Computed values

the reaction TiI4(g) + 5 SiH4(g) → TiSi2(s) + 3 SiH3I(g) + 11/2 H2(g) + 1/2 I2(g) by r2SCAN+rVV10//rev-vdW-DF2 (remark: this method missed its lab check, putting depositions too far uphill) => electronic reaction energy ΔE<sub>r</sub> 0.70 eV, thermodynamic driving force as ΔG of reaction at 200 °C, each gas at 1 bar -1.00 eV, thermodynamic driving force as ΔG of reaction at 300 °C, each gas at 1 bar -1.32 eV, thermodynamic driving force as ΔG of reaction at 400 °C, each gas at 1 bar -1.65 eV
amorphous gallium zinc oxide with an atomic Ga:Zn ratio of 5:1, O atom (bonded to 3 Ga at 1.85 to 1.93 Å), defect-free, quenched sample 7 by LAK on r2SCAN geometries (remark: such values missed their lab check; a learned potential made the glass) => ¹⁷O quadrupolar coupling constant C_Q 4.71 MHz